Simulation summary

SevenNet-l3i5 (machine-learned potential) predicts that tetragonal Zr-Pt-Ni compound ZrPt2Ni in P4/mmm has an elastic constant C44 of 69.65 GPa, a Poisson's ratio (Hill average) of 0.357, a longitudinal speed of sound in a polycrystal of 4.403 km/s, a transverse speed of sound in a polycrystal of 2.075 km/s and an elastic Debye temperature of 278.1 K.

PBEsol gives monoclinic Fr2Ga2P2O in C2/m a transverse speed of sound in a polycrystal of 1.875 km/s and an elastic Debye temperature of 210.9 K.